DFT results

| Crystal | Space group | Case | Functional | Remark | Surface energy γ [J m⁻²] |
|---|---|---|---|---|---|
| YRh2Zn4 | P4_2/mnm, #136 | (100) facet, slab thickness = 3.7 Å | optB88-vdW | doubtful: it includes the strain energy of another functional's geometry | 1.39 |
| La2GaAl5 | Amm2, #38 | (010) facet, slab thickness = 6.6 Å | r2SCAN+SOC | doubtful: it includes the strain energy of another functional's geometry | 1.23 |
| CaNiSi2 | P6_3/mmc, #194 | (11-20) facet, slab thickness = 7.7 Å | DFT (LDA) | doubtful: it includes the strain energy of another functional's geometry | 1.36 |
| TaNb2Al9 | C2/m, #12 | (100) facet, slab thickness = 12.8 Å | PET-OMat-S (machine-learned potential) | - | 2.04 |
| Mg3Y3Rh2Zn | P-62m, #189 | (10-10) facet, slab thickness = 12.8 Å | DFT-PBEsol | - | 1.27 |
| YAg2Al | Fm-3m, #225 | (110) facet, slab thickness = 4.8 Å | r2SCAN+rVV10 | doubtful: it includes the strain energy of another functional's geometry | 1.27 |
| Ba2Pt3 | Cmce, #64 | (110) facet, slab thickness = 7.3 Å | DFT-HSE06 | doubtful: it includes the strain energy of another functional's geometry | 0.91 |
| CaRu2CP | Cmcm, #63 | (100) facet, slab thickness = 7.5 Å | mBEEF | doubtful: it includes the strain energy of another functional's geometry | 1.68 |
| Ti2FeIr | Fm-3m, #225 | (110) facet, slab thickness = 4.3 Å | DFT (LDA) | doubtful: it includes the strain energy of another functional's geometry | 2.62 |
| Ca2Al3 | Fdd2, #43 | (100) facet, slab thickness = 7.6 Å | DFT-r2SCAN | - | 0.88 |
| CoPdSn2 | P-3m1, #164 | (10-10) facet, slab thickness = 6.8 Å | DFT-r2SCAN | doubtful: it includes the strain energy of another functional's geometry | 1.18 |
| Pt2ZnGa2 | P4/mbm, #127 | (100) facet, slab thickness = 3.5 Å | DFT-PBEsol | - | 1.57 |